DFT results

We ran DFT (r2SCAN) on a V(Ge)^{×} center in RbGeB3O7 (Pna2_1) (μ_Ge at the Ge-rich limit) and found that its formation energy is 9.35 eV.
We ran DFT (r2SCAN) on a V(O)^{×} center in KBa12Sr3Ir8Ta8O48 (F-43m) (μ_O at the O-rich limit) and found that its formation energy is 4.43 eV.
We ran DFT (r2SCAN) on a V(At)^{×} center in AgCd26Se26At (F-43m) (μ_At at the At-rich limit) and found that its formation energy is 2.08 eV.
We ran DFT (r2SCAN) on a V(Sn)^{×} center in Ti3Au4Sn4 (I-42m) (μ_Sn at the Sn-rich limit) and found that its formation energy is 3.14 eV.
When a V(B)^{×} center in alpha-B6O (μ_B at the B-rich limit) is calculated with DFT (r2SCAN), the formation energy is 5.06 eV.
When a V(Al)^{×} center in HfAl4C4 (P-6m2) (μ_Al at the Al-rich limit) is calculated with DFT (r2SCAN), the formation energy is 1.21 eV.
We ran DFT (r2SCAN) on a V(N)^{×} center in Zr4In2N (I4_1/amd) (μ_N at the N-rich limit) and found that its formation energy is 4.20 eV.
We ran DFT (r2SCAN) on a V(Mg)^{×} center in Mg9PtSi10P20 (I-4) (μ_Mg at the Mg-rich limit) and found that its formation energy is 3.95 eV.